DFT results

Within r2SCAN, PbSbO(PO4) (P-1) is found to have a hole effective mass mh* at 11° to the [11−1] axis of 0.89 m₀, a hole effective mass at 22° from the normal to the ac plane of 1.5 m₀ and a mh* (22° from a*) of 4.7 m₀.